Simulation summary

Formula, Case, Theory, Remark, Quadrupole coupling C_Q of ¹⁷O [MHz]
a-InGaZnO₄ model prepared by cooling at 3 K/ps, "O atom (bonded to 2 In, 1 Ga and 1 Zn at 2.04 to 2.19 Å), undefected host, quenched structure no. 5", LAK on r2SCAN geometries, "such values missed their lab check; a learned potential made the glass; the sign means little, as η is near 1", 2.50